Computed values

Task: estimate the ωB97X-D3(BJ) result for gaseous HfF2(OH)2⁻ (doublet, anion of: difluorodihydroxohafnium) (remark: the ion is at best metastable).
Answer: O-Hf-O angle 131 degrees